[HISS] O_As near the interface of Al₂O₃ on In₀.₅Ga₀.₅As(001) with As termination, site 4.4 Å inside In₀.₅Ga₀.₅As from interface 1, where the upper (001) face of In₀.₅Ga₀.₅As, terminated by As, meets Al₂O₃, with 2 Ga and 2 In nearest neighbours (remark: one site in one model; shallow levels aren't counted; includes a wider rearrangement of the stack): preferred charge state in the p-type limit (Fermi level at the In₀.₅Ga₀.₅As VBM) = 1 e, q(EF = E_CBM), In₀.₅Ga₀.₅As = -1 e
[HISS] V_P-F complex near the interface of coherently strained In₀.₅Ga₀.₅As on InP(001), distance from interface 1 into the InP: 2.3 Å (remark: one site in one model; shallow levels aren't counted; includes a wider rearrangement of the stack): preferred charge state in the p-type limit (Fermi level at the In₀.₅Ga₀.₅As VBM) = 2 e, q(EF = E_CBM), In₀.₅Ga₀.₅As = 0.00 e